r2SCAN + T-matrix and Boltzmann transport predicts that oxygen vacancies in rhombohedral IGZO (ZnInGaO4) (R3m) (ordered model, (1 Zn + 3 In)-coordinated O site, charge +2, no free-carrier scattering, 1e20 defects/cm³) (remark: this method missed its lab check on dopants that give free carriers; the defect's scattering is probably a little low; the real, disordered material conducts heat much less well; a lower structure may have been missed; this charge state may not be the stable one) has a mean phonon-defect scattering rate (2 THz) of 12 ns⁻¹.
harmonic transition-state theory on rev-vdW-DF2 gives CH3CH2OH* → CH2CH2OH* + H* on Mo(110) precovered with 10.7 O/nm² (1.12 nm² cell) (remark: this method missed its lab check on clean surfaces' barriers; the layer has a lower arrangement that the search missed; the layer rearranges into a higher form than its reference, and a lower one may exist; any barrier to entering the layer is left out) a log10 of the reaction probability per collision from the gas (300 °C, if the layer doesn't block it) of -3.0.
PBEsol predicts that diffusion of the pair of substitutional Cu and a vacancy on Ru sites along the Σ7 (321)[-111] symmetric tilt grain boundary in CsCl-type RuAl (remark: not checked against measurements) has a migration barrier (along [-111]) of 2.99 eV, a migration barrier (along [1-45]) of 2.99 eV, a migration barrier in the easiest direction minus the bulk's of 0.64 eV and a migration barrier in the easiest direction minus the bulk's, plus the segregation energy of -0.83 eV.
PBEsol ΔSCF on r2SCAN+rVV10 geometries predicts that a surface O atom (bonded to 2 Hf, and to Zr of the adsorbate; 0.1 Å above the adsorbate-free surface's top heavy atom) beside intact adsorbed Zr(NMe2)4 on clean m-HfO2(-111) (coverage 0.76 per nm²) (remark: its lab check passed, but had no case like this) has a core-level O 1s binding energy (from the vacuum level of the adsorbate-free surface, calibrated to one measured line) of 534.96 eV and a core-level O 1s binding-energy shift (relative to the substrate's own line) of -0.70 eV.
r2SCAN gives cubic scandium trialuminide (Al3Sc) (Pm-3m) (L12 structure, under a constant hydrostatic pressure of 4 GPa, in tension along [111], other stresses relaxed, stress and strain counted from the hydrostatic state) a transverse strain (along [1-10], at 1% tensile strain) of -0.1 %, a transverse strain (along [1-10], at 2.5% tensile strain) of -0.4 %, a transverse strain (along [1-10], at 5% tensile strain) of -0.7 %, a transverse strain (along [1-10], at 7.5% tensile strain) of -1.0 %, a transverse strain (along [1-10], at 10% tensile strain) of -1.2 % and a transverse strain (along [1-10], at 12.5% tensile strain) of -1.3 %.
PBEsol gives a cobalt dopant on an indium site (CoIn) in bixbyite indium sesquioxide (Ia-3) (S6-symmetric In site, charge +1, 1 unpaired electron) a distance from Co to O (the 6 nearest O) of 1.94 Å.
r2SCAN+rVV10 predicts that a C atom (in C7H12NZr; bonded to 3 H and N; one of 2 alike) of the adsorbed product of the step O-Zr(C5H5)(NMe2)2* → O-ZrH(C5H5)(NMe2)* + MeN=CH2 (earlier: ZrCp(NMe2)3 binds at O-H and loses NMe2 as HNMe2) on hydroxylated (-111) face of monoclinic-phase ZrO2 bearing 4.5 bridging OH groups per square nanometer (coverage 0.75 per nm²) (remark: the product may have lower forms) has a shortest bond length C-H of 1.09 Å, a longest bond length C-H of 1.10 Å, a bond length C-N of 1.46 Å and a height above the adsorbate-free surface's top heavy atom of 1.7 Å.
HSE06 on r2SCAN geometries predicts that an O atom (bonded to 4 In at 2.11 to 2.49 Å) in amorphous multicomponent oxide with In, Ga and Zn cations in a mole ratio of 5:1:3 (defect-free, quenched sample 5) (remark: such values missed their lab check; a learned potential made the glass; the sign means little, as η is near 1) has a quadrupole coupling C_Q of ¹⁷O of 0.83 MHz.
HSE06 gives a titanium dopant on a boron site (TiB) in zinc-blende boron nitride (in its lowest form at each charge) (remark: not checked against measurements) a change in formation energy at a hydrostatic volume change of -1.5% (charge +1, Fermi level at the valence band top) of 431 meV, a change in formation energy at a hydrostatic volume change of +1.5% (charge +1, Fermi level at the valence band top) of -419 meV, a change in formation energy at -2% biaxial strain in the (001) plane (charge +1, Fermi level at the valence band top) of 979 meV, a change in formation energy at +2% biaxial strain in the (001) plane (charge +1, Fermi level at the valence band top) of -708 meV, a change in formation energy at -1% strain under uniaxial stress along [110] (charge +1, Fermi level at the valence band top) of 269 meV and a change in formation energy at +1% strain under uniaxial stress along [110] (charge +1, Fermi level at the valence band top) of -182 meV.
r2SCAN predicts that MgZnO2 in space group Pmc2₁ with 3.12% Ga substitution on the Mg sublattice, 6.6×10²⁰ cm⁻³ (ordered alloy, periodic array of neutral dopants, at the undoped r2SCAN lattice, no spin-orbit coupling) (remark: not checked against measurements) has a Fermi level above the conduction band edge of 0.741 eV.
r2SCAN ΔSCF on r2SCAN+rVV10 geometries gives a C atom (in C6H6N; bonded to H and 2 C, and to Cu of the surface) of the adsorbed product of the step aniline → NHPh* + H* (aniline dissociates at a bond to H) on bare (111)-oriented copper surface (coverage 1.14 per nm²) (remark: not checked against measurements; the product may have lower forms) a core-level C 1s binding-energy shift (relative to C bonded to H and 2 C in gaseous aniline, C-C 1.39 to 1.40 Å, after adding the adsorbate-free surface's work function) of -0.74 eV, an initial-state part of the C 1s shift (relative to C bonded to H and 2 C in gaseous aniline, C-C 1.39 to 1.40 Å, after adding the adsorbate-free surface's work function) of 1.71 eV and a final-state (screening) part of the C 1s shift (relative to C bonded to H and 2 C in gaseous aniline, C-C 1.39 to 1.40 Å, after adding the adsorbate-free surface's work function) of -2.45 eV.
HSE06 ΔSCF on r2SCAN+rVV10 geometries predicts that a Cl atom (in Cl5Si2; bonded to Si; one of 5 alike) of reacted Si2Cl6 (split into Cl5Si2 (on O) and Cl (on Zn)) on (0001) face of wurtzite-structure ZnO after hydroxylation, carrying 5.6 OH bridges per nm² (coverage 0.92 per nm²) (remark: its lab check passed, but had no case like this; the slab has an unscreened polarization field; the slab's own field lowers the top's lines by roughly 0.2 eV against the substrate's; other products may be lower) has a core-level Cl 2p3/2 binding energy (from the vacuum level of the adsorbate-free surface, calibrated to one measured line) of 203.91 eV.